Simulation summary

compound	case	functional	remark	Gibbs energy of the product complex relative to the separated reactants (25 °C) [kJ/mol]
Al–O bond cleavage in AlCl₂(H₂O)-OAl(OH)₂(H₂O) (a cluster model of Al₂O₃) by HF₂⁻ in aqueous solution	3 further explicit waters, etchant at 1 mol/L, a path on which the metal first binds the new group	ωB97M-V/C-PCM//B3LYP-D4	this method missed its lab check; includes the metal's uptake of water; the metal may hold too few waters; forms with a further bridge, which can be much lower, were left out	-101.3
the aqueous cleavage of the In-O bond of In(OH)F(H2O)-OIn(OH)2(H2O) (a cluster model of In2O3) by HF2⁻	3 further explicit waters, etchant at 1 mol/L, a path on which the metal first binds the new group	PBE0-D3(BJ)/SMD//B3LYP-D4	this method missed its lab check; includes the metal's uptake of water; the metal may hold too few waters; forms with a further bridge, which can be much lower, were left out	-46.9